{"formula": "vanadium tin sulfide VSnS4", "sg": "P3m1", "case": "(0001) in-plane biaxial strain of -0.75%", "xc": "DFT (r2SCAN)", "largest spin moment on one atom [μB]": 1.271}
{"formula": "Co2PtAl", "sg": "Pmmm", "xc": "EAM (force field)", "remark": "without LO-TO splitting", "top optical phonon [cm-1]": 299}